Computed values

Q: What does r²SCAN+D3(BJ) give for Hf₂PtS₂TeSe₃ (Cm, no. 8)?
A: The harmonic average of the effective mass of holes over crystal directions is 0.307 m0 and the enthalpy of mixing ΔH_mix from the Cm end members Hf₂PtS₂Se₄ and Hf₂PtS₂Te₄ is 31.37 meV/atom.

Task: estimate the r²SCAN+rVV10 result for N replacing S (N_S) (site 3 of 4) in Cd₄Zn₃S₄Se₃ (R3m, no. 160) (1 out of 12) (remark: doubtful: it includes the strain energy of another functional's geometry).
Answer: substitutional energy 3.68 eV

Task: estimate the HSE06 result for the (11-20) face of Cs₅CuBi₂ (R-3m, no. 166) (thickness t = 12.9 Å).
Answer: computed minimum vertical band gap 0.562 eV

Q: What does PBEsol give for CaMg26Sc18Ru9 (P4/mmm)?
A: The density of states within about 0.4 eV of the Fermi energy is 0.471 states/eV per atom.

Task: estimate the r²SCAN+rVV10 result for BaCaTi₂O₆ (P4mm, no. 99) (remark: doubtful).
Answer: harmonic average of the effective mass of holes over crystal directions 1.304 m0

Q: What does r²SCAN give for the (110) face of Mg₃TiNi₄ (P4/mmm, no. 123) (thickness t = 6.3 Å)?
A: The nearest-neighbor distance averaged over all atoms is 2.506 Å, the height difference between the highest and lowest nuclei in the film is 4.466 Å and the separation of the closest pair of atoms is 2.353 Å.

Q: What does LDA give for the (110) face of NbV₄W₅ (P4/mmm, no. 123) (thickness t = 6.5 Å) (remark: doubtful)?
A: The density of states within about 0.2 eV of the Fermi energy is 1.093 states/eV per atom.

Q: What does WC give for Tl₂ZrCl₄Br₂ (C2/m, no. 12)?
A: The electron band mass is 1.63 m0.

Task: estimate the HSE06 result for Ba₈Ca (I4/mmm, no. 139).
Answer: density of states within about 0.2 eV of the Fermi energy 1.136 states/eV per atom

Q: What does HISS+SOC give for Ir₂CuAl₄ (R-3m, no. 166)?
A: The density of states within about 0.2 eV of the Fermi energy is 0.168 states/eV per atom.

Q: What does r²SCAN+rVV10 give for a neutral C vacancy (site 1 of 2) in Ta6CoC3S6 (C2/m) (32-atom cell, from the pure elements) (remark: doubtful: it includes the strain energy of another functional's geometry)?
A: The energy of formation is 2.48 eV.

Q: What does PET-OMAD-S+D3(BJ) (machine-learned potential) give for a 2D sheet of ScSbSe₃ (P2₁/m, no. 11) (thickness 1 layer)?
A: The ΔEf is -0.86 eV atom⁻¹.

Q: What does PBEsol give for a neutral Al-on-Ru antisite in RuCoAl (F-43m) (24-atom cell)?
A: The density of states within about 0.4 eV of the Fermi energy is 0.982 states/eV per atom, the spin polarization around the Fermi energy is -3.24 %, the total spin moment ms of the cell is 15.41 μB and the largest on-site spin moment is 1.602 μB.

Q: What does r²SCAN give for a (110) slab of BaSr₂Zn (thickness ≈ 8 Å, indices referred to the ordered cell, La substituted for the outermost Ba)?
A: The work function is 2.67 eV.

Task: estimate the r²SCAN result for Zr replacing Sc (Zr_Sc) (next to 1 Cu and 7 Pd) in Sc₃Pd₂Cu (P-3m1, no. 164) (1 out of 18).
Answer: a 4.637 Å, unit-cell edge length c 11.39 Å, mean distance between the dopant and its 8 nearest neighbours 2.813 Å and relative change in volume per atom 0.377 %

Task: estimate the r²SCAN result for a neutral Ag-on-Sn antisite in Ag4SnSe5 (I4/m) (40-atom cell).
Answer: average outward relaxation of the first-neighbor shell around the defect -0.031 Å and largest host-atom relaxation distance 0.140 Å

Task: estimate the DD-RSH-CAM result for Ba replacing Sr (Ba_Sr) in SrCaZnP₂ (Cmc2₁, no. 36) (1 out of 6).
Answer: computed largest gap near EF 1.569 eV and computed occupied-unoccupied gap 1.569 eV

Task: estimate the HSE06 result for a neutral missing Ag atom (v_Ag) in HfAuAg (P4/nmm, no. 129) (supercell size: 24 atoms, reference: pure elements) (remark: doubtful: it includes the strain energy of another functional's geometry).
Answer: energy of formation 0.76 eV

Task: estimate the r²SCAN+SOC result for Cu substituting for Au in PtAuGa2 (P-3m1) (1 in 9) (remark: doubtful: it includes the strain energy of another functional's geometry).
Answer: substitutional energy 0.53 eV

Q: What does HSE06 give for Ti₃CrCuTe₈ (R3m, no. 160)?
A: The largest on-site spin moment is 3.383 μB and the enthalpy of mixing ΔH_mix from the F-43m end members Ti₄CuTe₈ and Cr₄CuTe₈ is -30.78 meV/atom.

Task: estimate the PBEsol result for a (001) slab of La₂Ni₃Si₂ (thickness ≈ 12 Å, indices referred to the ordered cell, Pd substituted for the outermost Ni).
Answer: nearest-neighbor distance averaged over all atoms 2.536 Å, vertical height h between the lowest and highest atoms 10.96 Å and nearest-neighbor distance between a substituted site and the rest of the film 2.383 Å

Q: What does r²SCAN+SOC give for the (010) surface of Ag2In (Pnma) (4.2 Å film) (remark: doubtful: it includes the strain energy of another functional's geometry)?
A: The γ_surf is 0.75 J/m^2.

Task: estimate the HSE06 result for a neutral missing N atom (v_N) (site 3 of 3) in W₇MoN₈ (P2, no. 3) (periodic cell with 32 atoms).
Answer: density of states within about 0.4 eV of the Fermi energy 0.384 states/eV per atom

Q: What does M06-SX give for AgPS (Pnma, no. 62)?
A: The computed largest gap near EF is 1.076 eV and the computed occupied-unoccupied gap is 1.076 eV.

Q: What does HSEsol give for BeHg₅Te₆ (Cm, no. 8)?
A: The computed minimum vertical band gap is 0.361 eV.

Task: estimate the mBEEF result for the (110) face of Zn₃Al (P4/mmm, no. 123) (thickness t = 9.8 Å) (remark: doubtful: it includes the strain energy of another functional's geometry).
Answer: γ_surf 1.09 J/m^2

Task: estimate the PET-OMAD-S (machine-learned potential) result for LaRhBN (P4/nmm).
Answer: lowest optical phonon frequency at Γ (imaginary shown as negative) 30.29 1/cm

Q: What does PBEsol give for Mg₂Zn₈Se₈TeS (C2, no. 5) (remark: doubtful: it relaxed to a cell whose proportions differ from the given one's by over 8%)?
A: The ΔEf is -0.75 eV atom⁻¹.

Q: What does r²SCAN give for a neutral Ca interstitial in CaPt3B (P-31m) (30-atom cell, from the pure elements) (remark: doubtful)?
A: The energy of formation is 4.13 eV.

Q: What does PET-MAD-S 1.6 (machine-learned potential) give for Li₂AcBS₄ (I-42m, no. 121)?
A: The lowest optical phonon frequency at Γ (imaginary shown as negative) is 110.0 1/cm.

Q: What does TM give for CdHg₅S₃Se₃ (Cm, no. 8) (remark: doubtful: it includes the strain energy of another functional's geometry)?
A: The enthalpy of mixing ΔH_mix from the R3m end members Hg₂SSe and Cd₂SSe is 4.691 meV/atom.

Q: What does r²SCAN+D3(BJ)-ATM give for the (11-20) face of Ba₂PtGa (R3m, no. 160) (thickness t = 6.7 Å)?
A: The density of states within about 0.2 eV of the Fermi energy is 1.058 states/eV per atom.